{"compound": "rhombohedral Ag1 Co7 Ta4", "space_group": "R-3m", "system": "-1% [1-100] uniaxial strain", "method": "DFT-PBEsol", "density of states within about 0.4 eV of the Fermi level [states/eV per atom]": 1.355, "spin polarisation near the Fermi level [%]": -3.04, "largest spin moment on one atom [μB]": 0.144, "energy relative to the unstrained cell [meV/atom]": 1.241, "uniaxial stress, positive in tension [GPa]": -3.266}
{"compound": "monoclinic As1 In3 Sb2", "space_group": "Cm", "system": "-0.8% [010] uniaxial strain", "method": "DFT-PBEsol", "longest distance from In to its first shell of neighbours [Å]": 3.853}
{"compound": "cubic Ru3 V1", "space_group": "Pm-3m", "method": "HISS", "elastic constant C44 [GPa]": 214.0, "Poisson's ratio (Hill average)": 0.291, "longitudinal speed of sound in a polycrystal [km/s]": 7.047, "transverse speed of sound in a polycrystal [km/s]": 3.825, "elastic Debye temperature [K]": 540.0}
{"compound": "beta-TaNO", "system": "+2.25% shear deformation between [001] and [010]", "experiment": "unstrained TaNO (P21/c): band gap = 2.4 eV", "method": "DFT-HSE06", "computed band gap [eV]": 3.2}
{"compound": "tetragonal Pd1 Se1 Sr1", "space_group": "I41md", "system": "cell parameters taken from SrPdTe", "method": "DFT-HSE06", "computed band gap [eV]": 0.4}
{"compound": "Ba2UMnO6", "space_group": "Fm-3m", "method": "optB88-vdW+U", "remark": "doubtful: the cell isn't fully relaxed", "net moment [μB per atom]": 0.3}
{"compound": "K2PuCl6", "space_group": "C2/m", "method": "LDA+U+SOC", "net moment [μB per atom]": 0.4}
{"compound": "orthorhombic C1 Cd1 Hf1 Zr1", "space_group": "Amm2", "system": "+1.12% shear deformation between [100] and [010]", "method": "v2-sregTM", "computed band gap [eV]": 0.0}
{"compound": "tetragonal Ir1 Ti8", "space_group": "I4/mmm", "system": "under 12 GPa pressure", "method": "DFT-PBEsol", "computed band gap [eV]": 0.0}
{"compound": "Zr3Ti3Ta2N2", "space_group": "Fmmm", "method": "vdW-DF3-opt2", "density of states within about 0.2 eV of the Fermi level [states/eV per atom]": 0.771}
{"compound": "orthorhombic Hf1 Y5 Zn6", "space_group": "Immm", "method": "EV93", "density of states within about 0.4 eV of the Fermi level [states/eV per atom]": 0.822}
{"compound": "trigonal Ga1 Ge1 P1", "space_group": "P3m1", "method": "OFR2", "remark": "doubtful: it includes the strain energy of another functional's geometry", "energy of formation [eV per atom]": -0.3}
{"compound": "rhombohedral ordered Cd0.8Zn0.2S0.2Te0.8", "space_group": "R3m", "method": "PET-OMAD-S (machine-learned potential)", "energy of formation [eV per atom]": -0.4}
{"compound": "orthorhombic Al3 As4 Ga4 N3", "space_group": "Imm2", "system": "+3% isotropic strain within the (010) plane", "method": "PET-OMat-S (machine-learned potential)", "volume [Å³ per atom]": 18}
{"compound": "CaMgZn2Se4", "space_group": "P1", "method": "DFT-r2SCAN", "energy of formation [eV per atom]": -1.2}
{"compound": "monoclinic Mg1 Mn1 Mo2 O8", "space_group": "P2", "method": "DFT-PBEsol", "hole mass (harmonic mean over directions) [m_e]": 0.910, "largest spin moment on one atom [μB]": 4.111}
{"compound": "monoclinic Ge1 Hf1 N2 O1", "space_group": "Cc", "system": "-1.5% (001) biaxial strain, out-of-plane dimension fixed", "method": "ωB97X", "computed smallest direct gap [eV]": 9.405}
{"compound": "trigonal Al2 In2 N1 P3", "space_group": "P3m1", "method": "LAK", "energy of formation [eV per atom]": -0.3}
{"compound": "AuInGeS4", "space_group": "I-4", "method": "DFT-PBEsol", "bulk modulus [GPa]": 36}
{"compound": "orthorhombic Co2 Nb1 Ru2 Ti1", "space_group": "Imm2", "system": "+1.5% isotropic strain within the (010) plane", "method": "r²SCAN+rVV10", "density of states within about 0.2 eV of the Fermi level [states/eV per atom]": 1.192}
{"compound": "HfRh", "space_group": "P4/mmm", "experiment": "HfRh (phase not stated): formation enthalpy = -191.6 kJ/mol (standard enthalpy, calorimetry at 1400 K, high-temperature mixing calorimetry)", "method": "DFT-r2SCAN", "energy of formation [eV per atom]": -0.9}
{"compound": "monoclinic H1 Na1 Sn1", "space_group": "P21/m", "method": "DFT-PBEsol", "density [g/cm³]": 3.784, "mean distance to the nearest neighbour [Å]": 2.040, "lattice constant a [Å]": 4.862, "lattice constant b [Å]": 4.541, "lattice constant c [Å]": 6.034, "β of the conventional cell [°]": 109.9}
{"compound": "triclinic ordered Pb2CdO2Br0.5Cl1.5", "space_group": "P1", "system": "+1.5% isotropic strain within the (010) plane", "method": "DFT-HSE06", "computed band gap [eV]": 3.2}
{"compound": "monoclinic C4H2N4S4", "space_group": "C2/c", "system": "under 6 GPa pressure", "method": "r²SCAN+D3(BJ)-ATM", "remark": "doubtful", "hole mass (harmonic mean over directions) [m_e]": 2.140}
{"compound": "orthorhombic Ag1 Ni2 Sn1", "space_group": "Ama2", "system": "under 4 GPa pressure", "method": "DFT-HSE06", "volume [Å³ per atom]": 14}
{"compound": "orthorhombic Ga1 Y1", "space_group": "Cmcm", "method": "AM05", "density of states within about 0.2 eV of the Fermi level [states/eV per atom]": 0.882, "mean Fermi velocity [10⁵ m/s]": 2.938}
{"compound": "FeGa2Al6", "space_group": "P-62m", "system": "spins up-up-down", "method": "LDA (VWN)", "density of states within about 0.4 eV of the Fermi level [states/eV per atom]": 0.353, "spin polarisation near the Fermi level [%]": -0.12, "largest spin moment on one atom [μB]": 0.378}
{"compound": "orthorhombic Cr1 Cu1 O3 S1 Sr2", "space_group": "Pmmn", "system": "↑↑↓↓ spin order", "method": "DFT-HSE06", "computed band gap [eV]": 2.9}
{"compound": "hexagonal Ge2 Ir6 Si1", "space_group": "P-62m", "method": "AM05", "density of states within about 0.2 eV of the Fermi level [states/eV per atom]": 0.627}
{"compound": "tetragonal Al1 Mg4 Pt3", "space_group": "P4/mmm", "method": "PET-OMat-S (machine-learned potential)", "volume [Å³ per atom]": 16}
{"compound": "CaZnSi", "space_group": "P63/mmc", "system": "-2.25% biaxial strain in the (0001) plane, other dimensions held", "method": "DFT-r2SCAN", "mean distance to the nearest neighbour [Å]": 2.628, "shortest distance from Zn to its first shell of neighbours [Å]": 2.369, "longest distance from Zn to its first shell of neighbours [Å]": 2.369}
{"compound": "NiZrO3", "space_group": "R-3", "method": "vdW-DF-cx+U", "largest spin moment on one atom [μB]": 1.764}